Calculated properties

Within SevenNet-l3i5 (machine-learned potential), ZrWCoSi<sub>2</sub> (I-4m2) ((110) plane strained biaxially by +1.5%) is found to have a volume per atom of 15.7 Å³/atom.
Y<sub>2</sub>CrN (R-3m) ((0001) plane strained biaxially by +1.5%) was studied in HSE12s, where its volume per atom equals 21.5 Å³/atom.
Within OFR2, Sn<sub>2</sub>AsI (R-3m) is found to have a volume per atom of 29.8 Å³/atom.
LiCd<sub>2</sub>AlO<sub>4</sub> (I-42m) was studied in DFT-PBEsol, where its volume per atom equals 13.0 Å³/atom.
Within DFT-HSE06, IrCu<sub>4</sub>Al<sub>5</sub> (P4/m) is found to have a volume per atom of 13.2 Å³/atom.
Within PET-OMAD-S+D3(BJ) (machine-learned potential), ordered Ba<sub>0.5</sub>Ca<sub>0.5</sub>Te (P4/mmm) is found to have a volume per atom of 35.6 Å³/atom.
VGaO<sub>3</sub> (R-3) was studied in DFT-r2SCAN, where its volume per atom equals 9.9 Å³/atom.
Within DFT (LDA), Rb<sub>2</sub>HOBr (P2<sub>1</sub>/m) is found to have a volume per atom of 23.6 Å³/atom.
Within vdW-DF-C09, indium monoselenide (C2/m) is found to have a volume per atom of 29.6 Å³/atom.
ordered In<sub>0.25</sub>Al<sub>0.75</sub>P (Pmm2) was studied in HISS, where its volume per atom equals 21.4 Å³/atom.
Within DFT-HSE06, HfNbCr4 (F-43m) (+3% biaxial strain in the (110) plane) is found to have a volume per atom of 14.3 Å³/atom.
Within r²SCAN+rVV10, ordered Hf<sub>0.2</sub>Ti<sub>0.8</sub>S<sub>2</sub> (C2/m) is found to have a volume per atom of 19.9 Å³/atom.
Within DFT-HSE06, Y<sub>2</sub>RuSi<sub>2</sub> (P4/mbm) is found to have a volume per atom of 18.9 Å³/atom.
Within DFT-PBEsol, In<sub>2</sub>AlBAs<sub>4</sub> (Amm2) is found to have a volume per atom of 22.7 Å³/atom.
NbP2 (C2/m) was studied in PET-OMat-S (machine-learned potential), where its volume per atom equals 16.3 Å³/atom.
Ga<sub>2</sub>AlBP<sub>4</sub> (P-42m) was studied in DFT-r2SCAN, where its volume per atom equals 17.9 Å³/atom.